{"compound": "3C-CGe", "method": "GW (G0W0 from PBE)", "calculated band gap [eV]": 2.2}